DFT results

crystal; case; method; remark; result
amorphous In-Zn-O with In:Zn = 2:1; O atom (bonded to 4 Zn at 1.91 to 2.29 Å), defect-free, quenched sample 8; r²SCAN with semicore states; "such values missed their lab check; a learned potential made the glass"; ¹⁷O quadrupole coupling C_Q (eQV_zz/h) 1.75 MHz
amorphous indium gallium zinc oxide with an atomic ratio of In:Ga:Zn = 3:1:1; "O atom (bonded to 2 In and 1 Ga; to 3 In and 1 Ga without the defect; 2.32 Å from the defect) at an O vacancy (charge +2; the missing O was bonded to 2 In and 1 Ga; nearest metals Ga at 2.1 Å, In at 2.2 Å, In at 2.3 Å, In at 3.1 Å and Zn at 3.4 Å)"; DFT (r2SCAN); "such values missed their lab check; a learned potential made the glass"; "¹⁷O quadrupole coupling C_Q (eQV_zz/h) 4.96 MHz; asymmetry η_Q of the quadrupole coupling tensor 0.29"